DFT results

When the (110) facet of B2 RuSi (thickness t = 12.4 Å) is calculated with PBEsol, the work function is 5.05 eV.
When the (110) surface of TaW3 (Fm-3m) (6.7 Å film) is calculated with PBEsol, the work function is 4.92 eV.